{"compound": "clean Co(0001) surface", "system": "surface Co atom (bonded to H and 9 Co, and to S of the adsorbate; 0.1 Å above the adsorbate-free surface's top heavy atom) beside reacted PhSH (split into C6H5S (on Co) and H (on Co)), adsorbed at an areal density of 1.19/nm²", "method": "RPBE ΔSCF on r²SCAN+rVV10 geometries", "remark": "its lab check passed, but had no case like this; its calibration, in a metal, may not carry over; other products may be lower; about the mean of a spin-split line", "cobalt 2p3/2 electron binding energy below the Fermi level after calibration against a single experimental peak [eV]": 778.18}
{"compound": "CoSi2(111) (bare, Si-Co-Si termination)", "system": "surface Co atom (bonded to 7 Si, and to As of the adsorbate; 0.4 Å below the adsorbate-free surface's top heavy atom) beside intact adsorbed AsH3, adsorbed at an areal density of 0.91/nm²", "method": "PBEsol ΔSCF on r²SCAN+rVV10 geometries", "remark": "its lab check passed, but had no case like this; its calibration, in a metal, may not carry over", "cobalt 2p3/2 electron binding energy below the Fermi level after calibration against a single experimental peak [eV]": 778.51}